Calculated properties

1. InLiSeS (I2_12_12_1): AM05 formation enthalpy -0.87 eV per atom
2. GaAsS4 (I-4): DFT-PBEsol formation enthalpy -0.26 eV per atom
3. Ir6TaZr (P4/mmm): PET-MAD-S 1.6 (machine-learned potential) formation enthalpy -0.79 eV per atom
4. CaCu4Cd (F-43m): rSCAN (remark: doubtful: it includes the strain energy of another functional's geometry) formation enthalpy -0.13 eV per atom